- NbVMoRu (No. 216): r2SCAN mean atoms-in-molecules (AIM) basin volume for Nb 13.3 Å3, mean atoms-in-molecules (AIM) basin volume for V 10.4 Å3, mean atoms-in-molecules (AIM) basin volume for Mo 17.2 Å3, mean atoms-in-molecules (AIM) basin volume for Ru 19.1 Å3
- BaHfPt (P4/nmm): r2SCAN ΔH_f -0.75 eV per atom